[ωB97M-V/SMD//B3LYP-D4 with no outer waters] aqueous [TiF2(OH)2(H2O)2]⁻ ion, distorted octahedral, doublet: WBI(Ti–F) = 0.56, WBI(Ti–OH) = 0.64, Wiberg index of the titanium–water bond = 0.19